Computed values

Ba3Pt2ZrO9 (space group #194), hole carriers by HSE06+SOC → Seebeck coefficient at room temperature and a carrier concentration of 1e+21 cm⁻³ 138 uV/K
barium metaantimonate (BaSb2O6) (space group #162), point defect W_Sb by DD-RSH-CAM → (+1/0) charge transition level below the CBM 2.06 eV
Co3GaAl2 (space group #123) by r2SCAN → lowest plasmon energy 19.06 eV
YScIn (space group P63/mmc) by r2SCAN → Curie point 118 K, TMF 194 K, paramagnetic Curie–Weiss temperature 194 K
Y3N2 (space group #166) by r²SCAN+rVV10 → spin polarisation at the Fermi level 8 %
LaAuSb2 (space group #129) by PBE → longitudinal sound speed 3.34 km/s, shear sound velocity 1.73 km/s, Debye temperature θD 192 K
InAs/In0.3125Ga0.6875As0.3125Sb0.6875, (001) orientation, at the in-plane lattice constant of InAs by HSE06+SOC → conduction-band edge of the second layer above that of the first layer 0.526 eV, calculated energy gap of the second layer 0.342 eV
Au (111)/Cd2GeAs4 (001) by r²SCAN+rVV10 with HSE06 band edges (remark: this method failed a lab check: a barrier's change between two metals on one substrate) → electron barrier height 0.62 eV, hole barrier height 0.12 eV